Calculated properties

* zinc-blende GaP [#216], O-Te pair (O(P)–Te(P)), charge +1, spin 1/2, about C1 symmetry, nucleus: Ga with 3 P at 2.36 to 2.37 Å, with the most spin: PBEsol on HSE06 geometries (remark: this charge is never the stable one) integrated spin magnetization in the atom's Voronoi volume 0.305 electrons
* one Ar atom on free-standing monolayer 1H-WS2 with a vacancy of one W and three of its S neighbours (cut from the upper face), in its well within the opening: r2SCAN+rVV10 (remark: the defect has reconstructed, with an atom moved to another site) signed height above the sheet's mid-plane 3.61 angstrom, lateral separation from the defect centre 1.77 angstrom, AIM atomic charge q(Ar) -0.01 e, shortest distance between the guest Ar and the W atoms of the sheet 4.23 angstrom, shortest distance between the guest Ar and the S atoms of the sheet 3.74 angstrom, Δr_W, mean in-plane displacement of the nearest W atoms away from the guest 0.00 angstrom
* single-layer GaInSSe2 with the α-In2Se3 structure, layer sequence Se–Ga–S–In–Se from the bottom, the polar form is the one with its fourfold metal below, in a form with sixfold metals and the middle anion centred (AbCaB), on its own relaxed lattice: LDA (remark: not checked against measurements) relative energy with respect to the polar structure 479.05 meV per 5-atom cell
* capacitor at V = 0 (film: wurtzite Al0.67Sc0.33N (0001), both electrodes: TiN (111) with Ti termination), 8 cation planes thick, ordered alloy with zigzag chains of the rarer cation, rock-salt TiN strained to fit the film, abrupt single-domain model, polarized from bottom to top, with one added N atom in the layer of cation plane 6 from the bottom, one per 55 Å², neutral cell: PBEsol on r2SCAN+rVV10 geometries (remark: not checked against measurements; the electrode is strained by up to 5.6%) uncorrected E_form of the added N (reference N2, 0 K) 2.31 eV
* bare Co(0001) substrate, ordered monolayer of the thiol C11H22S (R-SH → RS* + ½ H2, R = undec-10-enyl), 5.44 molecules per nm², 2 per cell: optB88-vdW on rev-vdW-DF2 geometries (remark: not checked against measurements; noisy by about 0.05 eV) bare-substrate work function 5.24 eV
* nitrided GeO2 on (001) germanium, Ge dangling bond (backed by three O) with P in place of the Ge (charge 0; 5.1 Å into the amorphous GeO2 from the interface; nearest its centre are P at 0.0 Å, O at 1.6 Å and O at 1.6 Å) in a stack: PBEsol on HSE06 geometries (remark: atoms' shifts narrowly missed their lab check; one small model of the interface) initial-state ΔBE(O 1s) due to the defect (single atom, higher ΔBE of 2 site types 3.3 Å from defect center) 0.03 eV, change in initial-state O 1s binding energy caused by the defect at one atom 3.6 Å from its centre 0.02 eV, change in initial-state O 1s binding energy caused by the defect at one atom 3.7 Å from its centre 0.04 eV, change in initial-state O 1s binding energy caused by the defect at one atom 3.8 Å from its centre -0.04 eV, change in initial-state O 1s binding energy caused by the defect at one atom 3.9 Å from its centre 0.04 eV, change in initial-state Ge 2p binding energy caused by the defect at one atom 4.0 Å from its centre -0.03 eV
* (0001) face of beta-Si3N4 bearing 6.0 OH and 6.0 NH species per square nanometre, F atom (bonded to B; accepting an H bond from N; one of 2 alike) of intact adsorbed BF3, coverage 0.67 per nm²: r2SCAN ΔSCF on r2SCAN+rVV10 geometries (remark: not checked against measurements; the surface is metastable, as it has a lower form; a bond of the surface opens) chemical shift ΔEb of the fluorine 1s binding energy relative to fluorine bonded to boron in BF3 vapour -4.14 eV, initial-state contribution to the F 1s core-level shift relative to F bonded to B in gas-phase BF3 -2.14 eV, final-state term of ΔBE(F 1s) vs. gas-phase BF3 (reference F bonded to B) -2.00 eV
* surface reaction Ru(CH3)F4(ads) + H(ads) → RuF4(ads) + CH4(ads) on Al/Ru-terminated RuAl(110): RPBE//rev-vdW-DF2 (remark: this method puts whole depositions too far uphill) ΔE of reaction with adsorbates at infinite separation -0.44 eV
* an extra Co atom in densified amorphous SiO2, charge +2, mean over cells' lowest sites: r²SCAN (remark: this method missed its lab check; the glass is a bond-switching model) distance from Co to its nearest neighbor 2.01 angstrom
* CaSi [#63], site-exchange disorder, long-range order parameter 0.75, where 1 is ordered and 0 random: r2SCAN on PBEsol geometries (remark: the lattice partly rebuilt itself on relaxing; a cell changed shape, which a film might not allow) g(EF), electronic density of states per atom at the Fermi level 0.31 states/(eV atom), energy per atom relative to the perfect crystal 0.214 eV/atom
* diamond cubic Si [Fd-3m], Zn on Si's site next to interstitial Li, charge 0, nearly C3v symmetry: RPBE at r2SCAN's lattice Li-Zn bond distance at the defect in the 64-site cell with one k-point 2.384 angstrom
* (101) surface of α-cristobalite SiO2 bearing 2.4 trimethylsiloxy and 2.4 OH groups per square nanometer, C atom (in a molecule with no bond to the surface; bonded to 2 H and 2 C) of intact adsorbed EtCOOH, coverage 0.61 per nm²: PBEsol ΔSCF on r2SCAN+rVV10 geometries (remark: not checked against measurements; one of several forms of this termination; at best metastable, as a reacted form is lower) core-level C 1s binding-energy shift (relative to C bonded to 2 H and 2 C in gaseous EtCOOH) -1.05 eV